Computed values

monoclinic HfO2 (space group P2_1/c), Rh interstitial, net spin 0 μB at charge +1 and 1 μB at charge 0 by DD-r2SCAN (remark: one charge is never the lowest (negative U); the host also self-traps holes; such values missed their lab check) => vertical luminescence energy for valence-band hole capture, initial defect charge 0 3.17 eV, Franck-Condon photoionization energy for hole release from charge +1 6.39 eV